Formula	Case	Theory	Remark	Result
polar orthorhombic (Pca21) Hf0.5Zr0.5O2 with Gd on 6.25% of the cation sites and compensating vacancies on 1.56% of the O sites	(111) film at 0% biaxial strain, one quasi-random Hf15Zr15Gd2O63 cell, uniform polarization reversal with oxygen crossing the cation planes, through Pbcm	r²SCAN+rVV10	4f levels left out	volume per cation site (at the transition state) 33.43 Å³; calculated band gap (at the transition state) 3.9 eV
Te-doped polar orthorhombic HfO2 (Pca2₁) with Te on 3.12% of cation sites	unstressed, a single quasi-random Hf31TeO64 supercell, uniform P reversal in which polar and spacer layers trade places	r²SCAN+rVV10	-	volume per cation site (at the transition state) 35.46 Å³; calculated band gap (at the transition state) 4.2 eV
Al,Ge-codoped polar orthorhombic (Pca2_1) Hf0.5Zr0.5O2 with Al on 12.5% and Ge on 6.25% of the cation sites and compensating vacancies on 3.12% of the O sites	unstressed, a single quasi-random Hf13Zr13Al4Ge2O62 supercell, uniform P reversal in which polar and spacer layers trade places	r²SCAN+rVV10	the polar phase is strongly distorted; the band's highest image may be no saddle; another path to the same state is lower	volume per cation site (at the transition state) 33.70 Å³; calculated band gap (at the transition state) 4.3 eV
polar orthorhombic (Pca21) HfO2 with Ba on 6.25% of the cation sites and compensating vacancies on 3.12% of the O sites	stress-free, one quasi-random Hf30Ba2O62 cell	r²SCAN+rVV10	-	volume per cation site 33.76 Å³; mean polar displacement of the anions from their fluorite sites 0.294 Å
wurtzite GaN with Gd on 16.7% of the cation sites	(0001) film at -2% biaxial strain, one quasi-random Ga40Gd8N48 cell	r²SCAN+rVV10	-	volume per cation site 24.08 Å³; c/a ratio 1.659; mean internal parameter u 0.3745; mean in-plane stress (positive if tensile) -6.9 GPa
P21/c monoclinic phase of ZrO2 with Zn dopants at 3.12% of cation sites and charge-neutralizing O vacancies at 1.56% of sites	Zr31ZnO63 SQS supercell, one configuration, matched to the polar phase's (111) plane at +2% biaxial strain, own lowest-energy orientation	r²SCAN+rVV10	-	volume per cation site 33.96 Å³; mean in-plane stress (positive if tensile) -1.3 GPa
Ti-doped polar orthorhombic HfO2 (Pca2₁) with Ti on 6.25% of cation sites	(111) layer under equibiaxial strain of +2%, one Hf30Ti2O64 special quasi-random cell, domain-wall-free polarization reversal through the tetragonal phase	r²SCAN+rVV10	the tetragonal structure is distorted	volume per cation site (at the transition state) 33.53 Å³; calculated band gap (at the transition state) 3.6 eV
polar orthorhombic (Pca21) Hf0.5Zr0.5O2 with Ca on 6.25% of the cation sites and compensating vacancies on 3.12% of the O sites	(111) film at 0% biaxial strain, one quasi-random Hf15Zr15Ca2O62 cell	r²SCAN+rVV10	-	volume per cation site 33.85 Å³; mean polar displacement of the anions from their fluorite sites 0.264 Å; mean in-plane stress (positive if tensile) 0.1 GPa
polar orthorhombic (Pca21) ZrO2 with Ga on 3.12% of the cation sites and F on 1.56% of the anion sites	unstressed, one Zr31GaO63F SQS, uniform polarization inversion, polar → tetragonal → reversed polar	r²SCAN+rVV10	-	volume per cation site (at the transition state) 33.99 Å³; calculated band gap (at the transition state) 4.6 eV
Gd,Sc-codoped polar orthorhombic (Pca2_1) Hf0.5Zr0.5O2 with Gd on 3.12% and Sc on 3.12% of the cation sites and compensating vacancies on 1.56% of the O sites	cell and ions relaxed to zero stress, single Hf15Zr15GdScO63 SQS cell	r²SCAN+rVV10	-	volume per cation site 33.68 Å³; mean polar displacement of the anions from their fluorite sites 0.270 Å
wurtzite GaN with Mg on 8.33% of the cation sites and O on 8.33% of the anion sites	cell and ions relaxed to zero stress, single Ga44Mg4N44O4 SQS cell	r²SCAN+rVV10	-	volume per cation site 22.79 Å³; c/a ratio 1.624; mean internal parameter u 0.3777
Mg-substituted polar orthorhombic Hf0.5Zr0.5O2 with Mg on 3.12% of cation sites and 1.56% of the O sites vacant to compensate it	(111) film, biaxial strain ε = -3%, one quasi-random cation arrangement in a Zr16Hf15MgO63 cell	r²SCAN+rVV10	-	volume per cation site 32.43 Å³; mean polar displacement of the anions from their fluorite sites 0.284 Å; mean in-plane stress (positive if tensile) -12.5 GPa
La-substituted polar orthorhombic ZrO2 with La on 6.25% of cation sites and 1.56% of the O sites vacant to compensate it	(111) film, biaxial strain ε = -3%, one quasi-random cation arrangement in a Zr30La2O63 cell	r²SCAN+rVV10	-	volume per cation site 33.66 Å³; mean polar displacement of the anions from their fluorite sites 0.263 Å; mean in-plane stress (positive if tensile) -11.0 GPa
monoclinic (P21/c) Hf0.5Zr0.5O2 with Ga on 6.25% of the cation sites and compensating vacancies on 1.56% of the O sites	clamped to the polar phase's (001) plane at -3% biaxial strain, in its own lowest orientation, one quasi-random Hf15Zr15Ga2O63 cell	r²SCAN+rVV10	-	volume per cation site 33.17 Å³; mean in-plane stress (positive if tensile) -12.9 GPa
P42/nmc tetragonal HfO2, Dy on 12.5% of cation sites, compensating O vacancies on 3.12% of O sites	cell and ions relaxed to zero stress, single Hf28Dy4O62 SQS cell	r²SCAN+rVV10	the tetragonal cell is distorted, and is tetragonal only on average	volume per cation site 33.45 Å³
Ti-doped polar orthorhombic ZrO2 (Pca2₁) with Ti on 12.5% of cation sites	(111) film, biaxial strain ε = +2%, one quasi-random cation arrangement in a Zr28Ti4O64 cell	r²SCAN+rVV10	the polar phase is strongly distorted	volume per cation site 34.20 Å³; mean polar displacement of the anions from their fluorite sites 0.195 Å; mean in-plane stress (positive if tensile) 3.5 GPa
P21/c monoclinic phase of ZrO2 with Ba dopants at 6.25% of cation sites and charge-neutralizing O vacancies at 3.12% of sites	Zr30Ba2O62 SQS supercell, one configuration, matched to the polar phase's (001) plane at +2% biaxial strain, own lowest-energy orientation	r²SCAN+rVV10	-	volume per cation site 35.68 Å³; mean in-plane stress (positive if tensile) -1.6 GPa
Mg-substituted polar orthorhombic HfO2 with Mg on 3.12% of cation sites and 1.56% of the O sites vacant to compensate it	Hf31MgO63 SQS (one configuration), (111) film strained biaxially by 0%, collective polarization reversal, anions crossing the cation planes, Pbcm-mediated	r²SCAN+rVV10	-	volume per cation site (at the transition state) 32.59 Å³; calculated band gap (at the transition state) 4.0 eV
Ca-substituted polar orthorhombic ZrO2 with Ca on 3.12% of cation sites and 1.56% of the O sites vacant to compensate it	Zr31CaO63 SQS (one configuration), (111) film strained biaxially by -3%, collective polarization reversal, anions crossing the cation planes, Pbcm-mediated	r²SCAN+rVV10	-	volume per cation site (at the transition state) 32.40 Å³; calculated band gap (at the transition state) 3.7 eV
polar orthorhombic (Pca21) ZrO2 with Sc on 6.25% of the cation sites and compensating vacancies on 1.56% of the O sites	(111) film at -2% biaxial strain, one quasi-random Zr30Sc2O63 cell, uniform polarization reversal with oxygen crossing the cation planes, through Pbcm	r²SCAN+rVV10	-	volume per cation site (at the transition state) 32.59 Å³; calculated band gap (at the transition state) 3.6 eV
lutetium-doped wurtzite Ga0.75Sc0.25N (2.08% of cation sites)	no applied stress, one quasirandom Ga35Sc12LuN48 supercell, lowest-energy route found for polarity inversion of 48 f.u., path unconstrained	r²SCAN+rVV10	-	volume per cation site (at the transition state) 24.57 Å³; c/a ratio (at the transition state) 1.578; calculated band gap (at the transition state) 2.5 eV
wurtzite AlN co-doped with Mg (12.5% of cation sites) and Mo (4.17% of cation sites)	cell and ions relaxed to zero stress, single Al40Mg6Mo2N48 SQS cell	r²SCAN+rVV10	-	volume per cation site 21.54 Å³; c/a ratio 1.581; mean internal parameter u 0.3852
wurtzite Ga0.75Sc0.25N with Y on 8.33% of the cation sites	stress-free, one quasi-random Ga32Sc12Y4N48 cell, lowest unconstrained path found for polarization reversal in 48 formula units	r²SCAN+rVV10	-	volume per cation site (at the transition state) 25.31 Å³; c/a ratio (at the transition state) 1.553; calculated band gap (at the transition state) 2.4 eV
P21/c monoclinic phase of HfO2 with Gd dopants at 6.25% of cation sites and charge-neutralizing O vacancies at 1.56% of sites	Hf30Gd2O63 SQS supercell, one configuration, matched to the polar phase's (001) plane at -3% biaxial strain, own lowest-energy orientation	r²SCAN+rVV10	-	volume per cation site 33.42 Å³; mean in-plane stress (positive if tensile) -14.8 GPa
polar orthorhombic (Pca21) HfO2 with La on 12.5% of the cation sites and F on 6.25% of the anion sites	cell and ions relaxed to zero stress, single Hf28La4O60F4 SQS cell	r²SCAN+rVV10	-	volume per cation site 34.83 Å³; mean polar displacement of the anions from their fluorite sites 0.270 Å
Sr-substituted polar orthorhombic ZrO2 with Sr on 3.12% of cation sites and 1.56% of the O sites vacant to compensate it	Zr31SrO63 SQS (one configuration), (001) film strained biaxially by -3%, collective polarization reversal, anions crossing the cation planes, Pbcm-mediated	r²SCAN+rVV10	-	volume per cation site (at the transition state) 32.75 Å³; calculated band gap (at the transition state) 3.7 eV
wurtzite AlN co-doped with Ca (16.7% of cation sites) and Ti (16.7% of cation sites)	no applied stress, one quasirandom Al32Ca8Ti8N48 supercell, lowest-energy route found for polarity inversion of 48 f.u., path unconstrained	r²SCAN+rVV10	-	volume per cation site (at the transition state) 23.46 Å³; c/a ratio (at the transition state) 1.552; calculated band gap (at the transition state) 1.4 eV
beryllium-doped wurtzite ZnO (16.7% of cation sites)	zero pressure, single Zn40Be8O48 SQS realization, uniform (no nucleation or domain walls) switching through the layered hexagonal structure	r²SCAN+rVV10	-	volume per cation site (at the transition state) 21.25 Å³; c/a ratio (at the transition state) 1.412; calculated band gap (at the transition state) 1.9 eV
tetragonal (P42/nmc) Hf0.5Zr0.5O2 with Ba on 3.12% of the cation sites and compensating vacancies on 1.56% of the O sites	clamped to the polar phase's (001) plane at 0% biaxial strain, in its own lowest orientation, one quasi-random Zr16Hf15BaO63 cell	r²SCAN+rVV10	the tetragonal cell is distorted, and is tetragonal only on average	volume per cation site 34.04 Å³; mean in-plane stress (positive if tensile) 1.1 GPa
In-substituted AlN in the layered hexagonal phase, kept flat, with In at 16.7% cation-site occupancy	film constrained in plane to the (0001) net of the wurtzite phase, equibiaxial strain 0%, alloy modeled by one Al40In8N48 SQS	r²SCAN+rVV10	-	volume per cation site 20.30 Å³; c/a ratio 1.469; mean in-plane stress (positive if tensile) -29.6 GPa
Y,Ti-codoped polar orthorhombic (Pca2_1) Hf0.5Zr0.5O2 with Y on 12.5% and Ti on 6.25% of the cation sites and compensating vacancies on 3.12% of the O sites	stress-free, single Hf13Zr13Y4Ti2O62 special quasirandom structure, collective polarization reversal through the Pbcm intermediate with oxygen crossing the cation planes	r²SCAN+rVV10	-	volume per cation site (at the transition state) 33.73 Å³; calculated band gap (at the transition state) 3.4 eV
rock salt GaN with Zn on 2.08% of the cation sites and O on 2.08% of the anion sites	stress-free, one quasi-random Ga47ZnN47O cell	r²SCAN+rVV10	-	volume per cation site 18.68 Å³